bixbyite In2O3 [Ia-3], Tc on In's site, on the In site with 6 O neighbours at a mean 2.19 Å, net spin 1 μB at charge +3 and 2 μB at charge +2
functional: DD-r²SCAN
remark: such values missed their lab check
emission bandwidth at 0 K for electron capture by a center of charge +3: 0.52 eV